Computed values

alpha-aluminum oxide, Sn(Al), charge -1 | DFT-PBEsol | interatomic separation r(Sn-O) for the 3 O atoms closest to Sn: 2.14 Å | longitudinal force constant ΦL(Sn–O) for the 3 O atoms nearest to Sn: 7.6 eV/Å² | d(Sn–O) for the 4th–6th nearest O atoms: 2.41 Å | Sn–O stretching force constant for the 4th to 6th nearest O atoms: 1.4 eV/Å²
monoclinic hafnia, Sn(Hf), neutral | DFT (r2SCAN) | separation between tin and its 7th closest neighboring oxygen atom: 2.35 Å | bond-stretching force constant k between Sn and its 7th closest O atom: -1.3 eV/Å²